Calculated properties

formula; system; theory; remark; segregation energy to the free surface, referenced to a substitutional solute in bulk Al, most favourable site on either fracture surface (negative favours segregation) [eV]
Cu solute atom at the [001] symmetric tilt Σ5 (210) grain boundary in face-centred cubic Al; one solute atom per 0.89 nm²; DFT (r2SCAN); not checked against measurements; -0.19